DFT results

- B2Al4Sb5As (P3m1): PBEsol modulus of rigidity (Hill average) 35.28 GPa, aggregate Young's modulus Y (VRH) 89.50 GPa, C11 109.0 GPa, C12 38.97 GPa, C13 34.61 GPa, C33 149.7 GPa
- YAuNiGe2 (I-4m2): PET-OMat-S (machine-learned potential) modulus of rigidity (Hill average) 31.41 GPa, aggregate Young's modulus Y (VRH) 85.63 GPa, C11 138.1 GPa, C12 64.93 GPa, C13 98.40 GPa, C33 160.9 GPa
- Ga2Al4N3P3 (Cm): PBEsol modulus of rigidity (Hill average) 64.27 GPa, aggregate Young's modulus Y (VRH) 164.2 GPa, Poisson's ratio ν_H in the Hill approximation 0.277, Vickers hardness predicted by an empirical model 9.705 GPa, isotropic aggregate V_P 7.688 km/s, transverse acoustic velocity v_T in polycrystalline form 4.270 km/s
- CdLi2SiSe2STe (Cm): PET-MAD-S 1.6 (machine-learned potential) modulus of rigidity (Hill average) 16.84 GPa, aggregate Young's modulus Y (VRH) 43.85 GPa, highest zone-center phonon frequency of the computed cell 483.1 cm-1, mixing energy relative to Li2CdSiSe3Te and Li2CdSiS3Te in the Cm structure -2.542 meV atom⁻¹, Poisson's ratio ν_H in the Hill approximation 0.302, isotropic aggregate V_P 3.846 km/s
- Ti3MoCu2 (P-3m1): PET-OMat-S (machine-learned potential) modulus of rigidity (Hill average) 34.62 GPa, aggregate Young's modulus Y (VRH) 95.84 GPa, C11 204.2 GPa, C12 122.1 GPa, C13 93.49 GPa, C33 217.6 GPa
- ZrAl2Ga (P4/mmm): PET-OMAD-S (machine-learned potential) modulus of rigidity (Hill average) 54.13 GPa, aggregate Young's modulus Y (VRH) 136.2 GPa, C11 156.0 GPa, C12 73.48 GPa, C13 62.44 GPa, C33 139.2 GPa
- Cs2PdH6 (Fm-3m): LDA modulus of rigidity (Hill average) 5.51 GPa, aggregate Young's modulus Y (VRH) 14.85 GPa, C11 23.10 GPa, C12 12.76 GPa, C44 5.75 GPa
- Cu2MgSiS2Te2 (C2): PET-OMAD-S (machine-learned potential) modulus of rigidity (Hill average) 24.05 GPa, aggregate Young's modulus Y (VRH) 64.23 GPa, highest zone-center phonon frequency of the computed cell 459.6 cm-1, Poisson's ratio ν_H in the Hill approximation 0.335, isotropic aggregate V_P 4.573 km/s, transverse acoustic velocity v_T in polycrystalline form 2.277 km/s